Cu2AgAsSeS3 in Cm; mBEEF; calculated band gap 0.2 eV
Mn2C in P6_3/mmc, on the lattice of Mn2N; HSE06; calculated band gap 0.0 eV
PdAu in Imma; PBEsol; calculated band gap 0.0 eV
C12H4F4Cl2O2 in P-1; r2SCAN+D3(BJ); calculated band gap 1.4 eV
La2CdPtO6 in R-3; evGW@r2SCAN (remark: doubtful: differences from other cells or methods may come from unequal k-meshes, smearings or other settings); calculated band gap 4.1 eV
Pb2SnHg2Se5 in R3m; HSE06; calculated band gap 0.0 eV
MgGa2Te4 in Ama2; HSE12; calculated band gap 1.2 eV
K5H4F in R-3m; LDA; calculated band gap 3.1 eV